DFT results

rutile GeO2 in P42/mnm, Ca on Ge's site by HSE06 → Ca–O nearest-neighbour bond length for charge 0 2.10 Å, Ca off-site displacement, q = 0 0.00 Å, Ca–O nearest-neighbour bond length for charge -1 2.10 Å, Ca off-site displacement, q = -1 0.08 Å, Ca–O nearest-neighbour bond length for charge -2 2.11 Å, Ca off-site displacement, q = -2 0.00 Å